Calculated properties

r²SCAN+rVV10 run on α-quartz SiO2(10-10) with 7.6 vicinal silanols per nm², etch step (*O)3Si(OH) + HCl(g) → (*O)2SiCl(OH) + *OH (HCl breaking the Si-O back bond), A_cell = 1.31 nm² (remark: so low a frequency is only rough) finished: lower bound on the imaginary frequency of the transition state = 194 cm^-1
r²SCAN+rVV10 run on otherwise uncovered GaP(110), reaction H2(g) + Cl* → H* + HCl(g) (exchange with a surface group; the molecule's H atom bonds to the surface group's Cl atom, and the rest of the molecule stays on the surface) at a surface Ga atom, H* on a neighboring P, 1.25 nm² periodic cell (remark: the saddle covers only part of the step; so low a frequency is only rough) finished: lower bound on the imaginary frequency of the transition state = 99 cm^-1